Calculated properties

According to r2SCAN meta-GGA, the (301) surface of InAg5Y12 in Immm, No. 71 has an E_surf of 1.13 J/m². According to r2SCAN meta-GGA, the (001) surface of Ti5Te in C2/m, No. 12 has an electron work function of 3.67 eV. At the DFT (PBEsol) level, tricopper silicide in P6_3/mmc, No. 194 shows a V/N of 11.6 A^3/atom. According to r2SCAN meta-GGA, Zn4Sn3RuP16O48 in P1 has a G of 23 GPa and an E-modulus of 59 GPa. At the HSE06 hybrid DFT level, Zn2GaO2N in Cmc21 shows a theoretical direct band gap of 2.41 eV and a theoretical SOC-corrected band gap of 2.41 eV. According to HSE06 hybrid DFT, Al10Sr5Si14O48 in P1, No. 1 has a theoretical VBM–CBM gap of 6.19 eV. According to r2SCAN meta-GGA, Ga3La5O in P4/ncc, No. 130 (ISPIN = 1) has a density of 6.15 g/cc, an atomization energy per atom of 4.61 eV per atom and a N(EF) of 0.53 per eV per atom. At the r2SCAN meta-GGA level, half-Heusler MgLiSb shows a density of 3.48 g/cc, a formation energy ΔEcp relative to the most competing phases of -85 meV atom⁻¹ and an atomization energy per atom of 2.64 eV per atom. According to r2SCAN meta-GGA, Rh15Te16 in P2/m (remark: with most of the surface rearranged) has an elongation of the Wulff shape of 1.17, an ECS flatness of 1.04, a fractional area of the dominant set of symmetry-equivalent faces on the Wulff polyhedron of 48 %, a weighted surface energy of the Wulff shape of 0.523 J/m², a ΔEf (5 nm particle) of -0.272 eV per atom and a particle sphericity from the Wulff construction of 0.90. At the r2SCAN+rVV10 level, the (010) surface of ZnMg2Se2S in Cmc2_1, No. 36 shows an E_surf of 0.59 J/m². At the r2SCAN+rVV10 level, the (110) surface of PtCo8 in Cmcm, No. 63 shows an E_surf of 2.45 J/m². According to r2SCAN meta-GGA, Ni3CuO6 in Cmmm, No. 65 has a maximum local magnetic moment of 0.67 μ_B, a μ_0M_s of 0.12 T and an abs((N_↑ − N_↓)/(N_↑ + N_↓)) at EF of 67 %. According to r2SCAN+rVV10, Sc4O4Te3 in Amm2, No. 38 has a density of 5.41 g/cc, a formation energy ΔEcp relative to the most competing phases of 186 meV atom⁻¹, an atomization energy per atom of 5.86 eV per atom and a N(EF) of 0.08 per eV per atom. At the r2SCAN meta-GGA level, CuRh36Ni23La12 in P-6m2, No. 187 shows a magnetic moment of 0.00 μ_B/atom. At the r2SCAN meta-GGA level, Au7Pd in Fm-3m, No. 225 shows a ΔEf of -0.05 eV per atom. According to the study of a defect (r2SCAN, against HSE06's band edges), a Cu interstitial in orthorhombic yttrium trifluoride has an E_form (mid-gap Fermi level, growth conditions favoring the defect) of 3.28 eV and an energy to form the interstitial from its elemental reservoir at a mid-gap Fermi level of 3.28 eV. According to r2SCAN+rVV10, AlMg8 in I4/mmm, No. 139 has a density of 1.88 g/cc, a formation energy ΔEcp relative to the most competing phases of 21 meV atom⁻¹, an atomization energy per atom of 2.01 eV per atom and a N(EF) of 0.36 per eV per atom. At the r2SCAN meta-GGA level, SnZnCu2Se2S2 in C2, No. 5 shows a G of 29 GPa and an E-modulus of 77 GPa. At the r2SCAN meta-GGA level, Bi2AgRbO4 in C2/m, No. 12 shows a ΔEf of -1.14 eV per atom. At the r2SCAN meta-GGA level, Ru2LaB2 in Fddd, No. 70 shows a theoretical VBM–CBM gap of 0.00 eV. According to r2SCAN meta-GGA, ordered Hf0.0625Zr0.9375O2 in P1, No. 1 has a ΔEf of -3.75 eV per atom. At the Boltzmann equation in r2SCAN+rVV10, with Hg's mass set to 112.4 level, HgCdTe2 in P-4m2 (temperature: 300, mass of: Hg, mass: 112.4) shows a r2SCAN Boltzmann-transport lattice thermal conductivity κ_lat at 300 K, averaged over x, y and z, with the mass of one element artificially changed of 1.21 W/(m K), a largest principal value of the r2SCAN BTE lattice thermal conductivity tensor at 300 K with the mass of one element artificially altered of 1.23 W/(m K), a smallest principal component of the lattice thermal conductivity tensor at 300 K from the Boltzmann transport equation with r²SCAN and a modified mass for one element of 1.18 W/(m K), a κL,max/κL,min at 300 K (r²SCAN, BTE, mass of one element modified) of 1.04, an isotopically pure average lattice thermal conductivity at 300 K (r2SCAN, BTE, one element's mass changed) of 1.22 W/(m K) and a mean fractional linewidth ⟨Γ/ω⟩ at T = 300 K from the phonon BTE (r2SCAN, one element assigned a different mass) of 6.22 %. According to r2SCAN meta-GGA, Cu3RbO2 in P-3m1, No. 164 has a K0 of 21 GPa. According to HSE06 hybrid DFT, In24FeSi11S36 in P1, No. 1 has a theoretical direct band gap of 1.42 eV. At the HSE06+D3 level, thallium indium selenide in I4/mcm, No. 140 shows a theoretical VBM–CBM gap of 0.93 eV. When TlInSe2 (I4/mcm) is measured, the band gap is 1.21 eV (single crystal, indirect). At the the study of doping limits (r2SCAN+rVV10, against HSE06's band edges) level, chalcopyrite MgSiSb2 shows an EC − EF at the n-type doping limit of 0.46 eV and a p-type pinning energy relative to the VBM of 0.08 eV. At the r2SCAN meta-GGA level, Ta3LiO8 in C2/c, No. 15 shows a K0 of 120 GPa. At the r2SCAN meta-GGA level, a neutral Al-site vacancy in Al4SiC4 in P6_3mc, No. 186 shows a change in net magnetic moment per vacancy of 1.19 μ_B. According to r2SCANh, Mg8Ge7SiAs12P4 in P1, No. 1 has a V/N of 23.6 A^3/atom. At the r2SCAN meta-GGA level, the (210) surface of TiWTc2 in Fm-3m shows an E_surf of 3.54 J/m². According to the study of a defect (r2SCAN, against HSE06's band edges), vanadium on the Cu site in ZnCu2SiSe2S2 in C2, No. 5 has an E_form (mid-gap Fermi level, growth conditions favoring the defect) of 2.22 eV. According to HSE06 hybrid DFT, Bi2Na4O5 in P-1, No. 2 has a magnetic moment of 0.00 μ_B/atom.